{"compound": "a-InGaZnO₄ (cooling rate 3 K/ps)", "system": "Ga atom (bonded to 5 O; 3.98 Å from the defect) at interstitial H (charge -1; as H on metal; nearest metals Zn at 1.8 Å, In at 1.9 Å, Zn at 2.5 Å, In at 3.4 Å and Zn at 3.5 Å)", "method": "r2SCAN", "remark": "such values missed their lab check; a learned potential made the glass; usually not the lowest form at this charge; includes a lasting rearrangement of the glass", "quadrupole coupling C_Q of ⁷¹Ga [MHz]": 13.1, "field-gradient asymmetry η": 0.55}